Simulation summary

pristine Ru(0001) slab, band of the skeletal bend at CH bonded to two C and Ru (mixed with the bend of CH bonded to two C and Ru; skeletal bend at Ru bonded to two C and 9 Ru; the higher in wavenumber of 2 such; one mode per cell) at the reacting site after the step C5H5* → C5H4* + H* (earlier: Cp is adsorbed alone), 1.0 nm² supercell
functional: DFT-PBEsol
remark: not checked against measurements; the product may have lower forms
infrared intensity I⊥ (per cell, field perpendicular to the surface plane): 0.0 km/mol

PdCl₂ in its bulk form (Pnnm), etch reaction PdCl2(s) + NMe3(g) → PdCl2(NMe3)(g)
functional: RPBE//r2SCAN+rVV10
remark: only r2SCAN+rVV10 has a lab check's verdict
overall energy of reaction per atom etched: 0.30 eV